First-principles data

We ran HSE on a C atom (bonded to 1 C at 1.65 Å and 3 Si at 1.91 to 1.94 Å; 1.3 Å from the defect's centre; 1.3 Å into the 4H-SiC from the interface at the Si face (0001) of 4H-SiC) at a regular C-C bond with added O (charge 0; 0.5 Å into the 4H-SiC from the interface at the Si face (0001) of 4H-SiC) in a stack of SiO2 on the {0001} faces of 4H-SiC (structural model 4) (remark: one small model of the interface; a bond of the stack has broken; the named bond stays whole, and another breaks) and found that its ground-state intrinsic atomic orbital (IAO) charge on the carbon atom is -0.81 e.
When the rupture of the Si–N bond of Si(NHSiH3)(NH2)2-NHSiH3 (a molecular model of silicon nitride) by the OH⁻ anion together with the N(CH3)4⁺ cation in water (3 further explicit waters, etchant at 1 mol/L, its parts already together, associative path) is calculated with LC-ωPBE-D3(BJ)/SMD//B3LYP-D4 (remark: this method missed its lab check), the complexation free energy at 25 °C (reactant complex minus separated reactants) is 26.8 kJ mol⁻¹, the activation free energy from the separated reactants to the first transition state (Si–O bond formation) at 25 °C is 51.7 kJ mol⁻¹, the Gibbs free energy of the first intermediate (adduct) relative to the separated reactants at 25 °C is 25.3 kJ mol⁻¹, the relative free energy of the second transition structure (H transfer) at 25 °C, with the sum of the isolated reactants set to zero is 52.5 kJ mol⁻¹, the Gibbs free energy of the second intermediate (adduct) relative to the separated reactants at 25 °C is 51.1 kJ mol⁻¹ and the Gibbs free energy of the third intermediate (adduct) relative to the separated reactants at 25 °C is 45.6 kJ mol⁻¹.
When the gas-phase dissociative ionization e⁻ + CoFCl(tmeda) → CoF(tmeda)⁺ + Cl + 2 e⁻ (tmeda: tetramethylethylenediamine) is calculated with r2SCAN-D4//ωB97X-D3(BJ) (remark: not checked against measurements), the thermochemical threshold Eth(0 K) is 9.82 eV.
When N in an interstitial position in ordered Hf0.5Zr0.5O2 [Pc] (net spin 0 μB at charge +3 and 1 μB at charge +2, in a metastable form at charge +3) is calculated with DD-r2SCAN (remark: other motions may carry the capture; such barriers missed their lab check, and real ones can be far lower), the Marcus activation energy for electron capture by the defect in charge state +3 is 2.13 eV.
When an O atom (of a hydroxyl; neighbours Ga at 1.91 Å (which has 4 O), In at 2.25 Å (5 O), Zn at 2.45 Å (5 O); H at 0.982 Å; 0.98 Å from the defect) at interstitial H (charge +1; as a hydroxyl; nearest metals Ga at 2.5 Å, In at 2.7 Å, In at 2.9 Å, Zn at 3.1 Å and Ga at 3.1 Å) in amorphous In-Ga-Zn oxide (In:Ga:Zn = 2:3:1) is calculated with HSE06 ΔSCF on r2SCAN geometries (remark: a learned potential made the glass; without the cell's charged background, about 0.2 eV higher per unit of positive charge), the O 1s BE shift vs. mean O BE of the defect-free film is 0.97 eV.
We ran optB88-vdW on rev-vdW-DF2 geometries on an ordered monolayer of the phosphonic acid C7H9O3P (R-PO(OH)2 → RPO3H* + ½ H2, R = benzyl) on pristine W(110) (4.04 molecules per nm², 2 per cell) (remark: not checked against measurements) and found that its reaction energy per molecule relative to the uncoated surface and gas-phase molecules (negative = favorable) is -3.34 eV.
When an O atom (bonded to 4 Zn; 3.03 Å from the defect) at an O vacancy (charge +2; the missing O was bonded to 1 In and 3 Zn; nearest metals Zn at 2.2 Å, In at 2.3 Å, Zn at 2.3 Å, Zn at 2.5 Å and Zn at 3.3 Å) in amorphous In-Zn oxide (In:Zn = 1:5) is calculated with r²SCAN (remark: such values missed their lab check; a learned potential made the glass; the sign means little, as η is near 1), the ¹⁷O quadrupole coupling constant (C_Q) is 1.84 MHz and the asymmetry ηQ of the quadrupole coupling tensor is 0.90.
When adsorbed SiCl4 on Si-terminated Mo3Si(110) carrying 16.3 pre-adsorbed O per nm² (1.35 nm² cell) is calculated with r2SCAN+rVV10//rev-vdW-DF2 (remark: the same calculation in rev-vdW-DF2 missed its lab check on clean surfaces; the surface itself rearranges; the layer rearranges into a lower form than its reference; the search may have missed a lower arrangement of the layer; may include a further rebuilding of the surface), the adsorption energy (negative values indicate binding) is -0.48 eV and the change in adsorption energy relative to the clean surface (positive = weaker binding) is -0.01 eV.
We ran optB86b-vdW on r2SCAN geometries on K diffusion by exchange with a vacancy in tantalum diboride [P6/mmm] (on Ta's site, paired with a vacancy of Ta) (remark: not checked against measurements; activation energies built on it missed their lab check) and found that its in-plane migration barrier, (001) plane is 6.34 eV, its upper limit on the migration energy for diffusion in all three dimensions is 8.85 eV and its highest transition-state energy among the impurity hops, referenced to the ground-state impurity–vacancy complex is 3.61 eV.
When a 6-atom Fe cluster on α-cristobalite SiO2(101) with 4.9 single silanols per nm² (lowest form found, unreacted with the surface) is calculated with rev-vdW-DF2 (remark: the same calculation in r2SCAN+rVV10 missed its lab check; may include a change of the surface itself; rests on an intact structure that is metastable against reacting with the surface), the energy per atom to break the cluster up completely into isolated adatoms on the surface is 2.16 eV, the adatom detachment energy (one atom, final state an isolated adatom) is 2.95 eV, the E_form per atom (vs. bulk metal) is 2.21 eV, the per-atom atomization energy of the supported cluster, to free atoms and the bare surface is 2.82 eV, the reaction energy for dissociation into adsorbed fragments of 4 and 2 atoms is 3.56 eV and the reaction energy for dissociation into adsorbed fragments of 3 and 3 atoms is 4.42 eV.
When the reaction PH2C(CH3)3(g) → PH2* + C(CH3)3* (dissociative adsorption; PH2 goes to the Ge rest atom and C(CH3)3 to the Ge adatom) at an adatom and the nearest rest atom (bare Ge and bare Ge) on clean Ge(111)-2×2 adatom surface (1.66 nm² cell) is calculated with r2SCAN+rVV10, the R(P-Ge) in the transition-state geometry, new bond is 2.44 Å, the R(C-Ge) in the transition-state geometry, new bond is 2.88 Å, the transition-state interatomic distance of the P–C bond broken in the reaction is 2.43 Å and the lower bound on the magnitude of the imaginary frequency at the transition state is 139 cm-1.
We ran rev-vdW-DF2//r2SCAN+rVV10 on the removal of one surface atom as NH3(g) on reconstructed, initially bare β-Si3N4(0001) surface with 9.3 HF/nm² adsorbed (1.50 nm² cell) (remark: not checked against measurements; a rebuilt layer, which a real surface needn't reach; an upper bound) and found that its lowest removal energy found among the sites, with any ligands supplied by the surface is 0.43 eV.